First-principles data

TASK on r2SCAN geometries gives AlAs:Ge (F-43m, N_Ge = 3.4×10²⁰ cm⁻³, 1.56% of Al sites) (periodic array of neutral dopants, at the undoped r2SCAN lattice, no spin-orbit coupling) (remark: not checked against measurements) a computed mean energy of the minority-spin Ge s level in the gap (above the valence band edge) of 2.39 eV, a computed bottom of the minority-spin Ge s level in the gap (above the valence band edge) of 2.15 eV, a computed top of the minority-spin Ge s level in the gap (above the valence band edge) of 2.46 eV, a filling of the minority-spin Ge s level in the gap of 2 % and a share on Ge of the minority-spin Ge s level in the gap of 32 %.